| Formula | Symmetry | System | Method | DOS within ~0.2 eV of E_F [states/eV per atom] |
|---|---|---|---|---|
| (010) orthorhombic NbW4Mo2 surface | Fmm2 | 8.9 Å thick | r2SCAN meta-GGA | 0.725 |
| monoclinic Sc3AsTe | P2_1/m | - | TM | 0.817 |